First-principles data

crystal; symmetry; case; method; remark; result; expt.
TiSn3S6Se2; C2; Sb-for-Se substitution, substituted fraction x = 1/4; GGA-PBEsol; -; energy of substitution 1.04 eV; -
BaSrNCl; R3m; neutral Sr vacancy, 28-atom cell; GGA-PBEsol; -; "net spin magnetic moment per cell 2 μB; highest spin magnetic moment among all atomic sites 0.497 μB"; -
Mg2AgGaS4; I-42m; -; GGA-PBEsol; -; "lowest ω_opt(Γ) (< 0 if imaginary) 60.14 cm⁻¹; mean high-frequency relative permittivity 5.405; n_avg (long-wavelength limit, mean over directions) 2.325; signed birefringence (nε − nω) -0.076"; -
tetragonal SrHfO3; -; Ti-for-Sr substitution, substituted fraction x = 1/8; HSEsol; -; "calculated widest band gap in the vicinity of the Fermi level 2.740 eV; calculated HOMO-LUMO gap 2.413 eV; net spin magnetic moment per cell 2 μB; highest spin magnetic moment among all atomic sites 1.660 μB"; undoped SrHfO3 (cubic perovskite, Pm-3m): band gap 6.1 eV
ScZnIn; P-62m; (10-10) surface plane, slab thickness = 6.6 Å; HSE06; -; E_vac − EF 3.85 eV; -
ZrTi5; P-62m; (10-10) surface plane, slab thickness = 17.7 Å; LDA; doubtful: it includes the strain energy of another functional's geometry; surface energy σ 2.25 J/m2; -
α-Ti3C2Si; -; Be-for-Si substitution, substituted fraction x = 1/8; SCAN+rVV10; doubtful: it includes the strain energy of another functional's geometry; energy of substitution 1.34 eV; -
Zr3Ti5PN7; C2; dopants on mutually distant sites; vdW-DF2; -; electronic DOS in a window of about ±0.4 eV centered on the Fermi energy 0.450 states/eV per atom; -
ordered Sn0.75Ge0.25O2; Immm; (010) surface plane, slab thickness = 9.9 Å; GGA-PBEsol; -; electron affinity 6.77 eV; -
LiGeBiTe3; P3m1; -; GGA-PBEsol; without LO-TO splitting; maximum zone-center phonon frequency (no LO-TO splitting) 226 cm⁻¹; -
LaPt3B; P4mm; Au-for-Pt substitution (9-fold site), 8.33% Au-doped; GGA-PBEsol; -; electronic DOS in a window of about ±0.4 eV centered on the Fermi energy 0.338 states/eV per atom; -
La4CuZn; P4/mmm; -; MACE-MPA-0 (machine-learned potential); -; cell volume per atom 29.5 Å³/atom; -